Computed values

At the HSE06 without spin-orbit coupling, at 300 K level, InGaS3 (space group P6_1) (carriers: holes) shows a density of states effective mass of holes m_dh from HSE06 neglecting spin-orbit interaction of 6.91 m0.
At the HSE06 without spin-orbit coupling, at 300 K level, Na6Ge2S7 (space group C2/c) (carriers: holes) shows a density of states effective mass of holes m_dh from HSE06 neglecting spin-orbit interaction of 8.52 m0.
At the HSE06 without spin-orbit coupling, at 300 K level, NaGaTe2 (space group I4/mcm) (carriers: holes) shows a density of states effective mass of holes m_dh from HSE06 neglecting spin-orbit interaction of 1.45 m0.
At the HSE06 without spin-orbit coupling, at 300 K level, Rb3NaTe2 (space group Pmn2_1) (carriers: holes) shows a density of states effective mass of holes m_dh from HSE06 neglecting spin-orbit interaction of 8.49 m0.